Computed values

crystal & symmetry & case & functional & remark & result & observed \\
\hline
keatite (O$_{2}$Si) & P4$_{3}$2$_{1}$2 & - & vdW-DF-cx+SOC & - & computed widest gap in the density of states around E$_{F}$ 5.868 eV; computed energy of the lowest unoccupied state relative to the highest occupied state 5.868 eV & O2Si (phase not stated): band gap 9.0 eV (300 K) \\
lanthanum ruthenium germanide (LaRu$_{2}$Ge$_{2}$) & I4/mmm & (100) slab, 4.3 Å thick film & DFT (PBEsol) & - & density of states within about 0.2 eV of the Fermi energy 1.039 states/eV per atom & - \\
NbRb$_{3}$Se$_{2}$Te$_{2}$ & Fmm2 & - & MS1 & - & mean atomic volume 42 A^3/atom & - \\
La2ZnTiO6 & P21/c & S substituting for O (site 3 of 3), 1 in 24 & DFT (r2SCAN) & doubtful: the cell isn't fully relaxed & substitution energy E$_{sub}$ 3.8 eV & - \\
hafnium tantalum tungsten carbide (HfTa$_{2}$WC$_{4}$) & Cm & - & DFT (r2SCAN) & - & E$_{f}$ -0.6 eV atom⁻¹ & - \\
intermetallic YNiIn$_{2}$ & Cmcm & (001) slab, 14.5 Å thick film & DFT (PBEsol) & - & computed bandgap energy 0.0 eV & - \\
In$_{2}$SbSe & P4/mmm & Sn replacing In (SnIn) (next to 2 Sb and 4 Se), 1 out of 16 & DFT (r2SCAN) & - & a-axis lattice constant 4.235 Å; c-axis length 5.939 Å; average of the 6 shortest interatomic distances from the doping site 2.997 Å; per-atom volume change ΔV/V$_{0}$ 0.413 % & - \\
Ga4AlAs4Sb & R3m & Zn substituting for Al, 1 in 4 & DFT (r2SCAN) & - & a-axis lattice constant 4.063 Å; c-axis length 50.11 Å; average of the 4 shortest interatomic distances from the doping site 2.452 Å; per-atom volume change ΔV/V$_{0}$ -0.349 % & - \\
intermetallic MgRh$_{2}$Ni & I-4m2 & (100) slab, 3.7 Å thick film & SevenNet-l3i5 (machine-learned potential) & - & surface energy σ 1.4 J m-2 & - \\
intermetallic BaIn & Cmcm & (010) slab, 12.4 Å thick film & DFT (PBEsol) & - & surface energy σ 0.4 J m-2 & - \\
AlAs$_{3}$Ga$_{3}$Sb & R3m & neutral Sb antisite on the As site (SbAs) (site 2 of 6), 48 atoms per supercell & DFT (r2SCAN) & - & computed energy of the lowest unoccupied state relative to the highest occupied state 0.092 eV & - \\
intermetallic ZrTa$_{3}$Ga$_{2}$ & Fmm2 & Hf replacing Ta (HfTa) (next to 4 Ga, 8 Ta and 3 Zr), 1 out of 18 & r2SCAN+SOC & - & density of states within about 0.4 eV of the Fermi energy 0.456 states/eV per atom & - \\